First-principles data

crystal, symmetry, system, functional, remark, overall reaction energy per removed atom [eV]
(100) surface of β-ZrF₄ with one ZrF₄ unit added, -, "reaction Zr* + 4 F* + Sn(acac)2(g) → ZrF3(acac)(g) + SnF(acac)(g) at the added Zr atom (originally bonded to 6 F), surface area of 1.54 nm² per cell", ωB97M-V//r²SCAN+rVV10, r2SCAN+rVV10 missed its lab check on which materials etch, 1.60
bulk HfF4, C2/c, etch reaction HfF4(s) + 3 C2H6(g) → HfF(C2H5)3(g) + 3 HF(g), r²SCAN+rVV10, -, 10.20
amorphous Al2O3 with 7.2 F per nm², -, "reaction Al* + 3 F* + Ga(NMe2)3(g) → Al vacancy + AlF2(NMe2)(g) + GaF(NMe2)2(g) at a top Al atom (originally bonded to 2 O and 2 F), 1.11 nm² cell", RPBE//r²SCAN+rVV10, "r2SCAN+rVV10 missed its lab check on which materials etch; one patch of a glass that a learned potential made; the surface is metastable, as it has a lower form", 1.76
a-HfF₄, -, "reaction Hf* + 4 F* + 2 SiH4(g) → Hf vacancy + HfH2F2(g) + 2 SiH3F(g) at a top Hf atom (originally bonded to 6 F), surface area of 1.39 nm² per cell", r²SCAN+rVV10, this method missed its lab check on which materials etch; one site of one small amorphous model, 5.19
"fluorinated beta-Ga₂O₃(010), 11.6 F/nm²", -, "reaction Ga* + 3 F* + CH3CN(g) → Ga vacancy + GaF3(CH3CN)(g) at a top Ga atom (originally bonded to 3 F and 2 O), surface area of 1.37 nm² per cell", r²SCAN+rVV10, "not checked against measurements; the surface is metastable, as it has a lower form", 3.70
a-HfO₂ with an areal fluorine density of 6.7×10¹⁴ cm⁻², -, "reaction Hf* + 4 F* + 2 SiH4(g) → Hf vacancy + HfH2F2(g) + 2 SiH3F(g) at a top Hf atom (originally bonded to 5 F and 1 O), surface area of 1.19 nm² per cell", ωB97M-V//r²SCAN+rVV10, "r2SCAN+rVV10 missed its lab check on which materials etch; one patch of a glass that a learned potential made; the surface is metastable, as it has a lower form", 6.48
GaF3(01-12) at its fivefold site, -, "reaction Ga* + 3 F* + CH4(g) → Ga vacancy + GaF2(CH3)(g) + HF(g) at a top Ga atom (originally bonded to 5 F), 2.01 nm² cell", r²SCAN+rVV10, this method missed its lab check on which materials etch, 5.31
α-AlF3(01-12) with one added AlF3 unit, -, "reaction Al* + 3 F* + 2 HBr(g) → AlFBr2(g) + 2 HF(g) at the added Al atom (originally bonded to 5 F), 1.92 nm² cell", HSE06-D3(BJ)//r²SCAN+rVV10, r2SCAN+rVV10 missed its lab check on which materials etch, 3.46
fluorine-terminated bixbyite-type In₂O₃(111) with a F surface density of 3.4 nm⁻², -, "reaction In* + 3 F* + 2 NH3(g) → In vacancy + InF3(NH3)2(g) at a top In atom (originally bonded to 3 O and 3 F), surface area of 1.78 nm² per cell", ωB97M-V//r²SCAN+rVV10, not checked against measurements, 4.02
MgCl2(10-14), -, "reaction Mg* + 2 Cl* + 2 H(Me2amd)(g) → Mg vacancy + Mg(Me2amd)2(g) + 2 HCl(g) (Me2amd = N,N'-dimethylacetamidinate) at a top Mg atom (originally bonded to 5 Cl), 1.56 nm² cell", r²SCAN+rVV10, this method missed its lab check on which materials etch, 3.96
a-AlOF, -, "reaction Al* + 3 F* + 3 C2H6(g) → Al vacancy + Al(C2H5)3(g) + 3 HF(g) at a top Al atom (originally bonded to 4 F and 2 O), reconstructed surface, 1.39 nm² cell", r²SCAN+rVV10, this method missed its lab check on which materials etch; one site of one small amorphous model, 11.85
bulk crystalline ScF₃, Pm-3m, etch reaction ScF3(s) + HNMe2(g) → ScF2(NMe2)(g) + HF(g), rev-vdW-DF2//r²SCAN+rVV10, only r2SCAN+rVV10 has a lab check's verdict, 4.43
(0001) LaF₃ surface, -, "reaction La* + 3 F* + 3 HNMe2(g) → La vacancy + La(NMe2)3(g) + 3 HF(g) at a top La atom (originally bonded to 9 F), surface area of 1.33 nm² per cell", RPBE//r²SCAN+rVV10, r2SCAN+rVV10 missed its lab check on which materials etch, 7.82
bulk SnF4, I4/mmm, etch reaction SnF4(s) + 4 HCl(g) → SnCl4(g) + 4 HF(g), r²SCAN+rVV10, -, 0.67
(011̄2) InF₃ surface, -, "reaction In* + 3 F* + HCOOH(g) → In vacancy + InF2(HCOO)(g) + HF(g) at a top In atom (originally bonded to 6 F), surface area of 1.17 nm² per cell", rev-vdW-DF2//r²SCAN+rVV10, r2SCAN+rVV10 missed its lab check on which materials etch, 3.74
(101̄4) NiCl₂ surface, -, "reaction Ni* + 2 Cl* + Hhfac(g) → Ni vacancy + NiCl(hfac)(g) + HCl(g) at a top Ni atom (originally bonded to 5 Cl), surface area of 1.44 nm² per cell", RPBE//r²SCAN+rVV10, r2SCAN+rVV10 missed its lab check on which materials etch, 1.42
bulk SrF2, Fm-3m, etch reaction SrF2(s) + C2H6(g) → SrF(C2H5)(g) + HF(g), r²SCAN+rVV10, -, 7.54
fluorine-terminated bixbyite-type Y₂O₃(111) with a F surface density of 3.1 nm⁻², -, "reaction Y* + 3 F* + 3 HCl(g) → Y vacancy + YCl3(g) + 3 HF(g) at a top Y atom (originally bonded to 3 O and 3 F), surface area of 1.94 nm² per cell", RPBE//r²SCAN+rVV10, r2SCAN+rVV10 missed its lab check on which materials etch, 6.37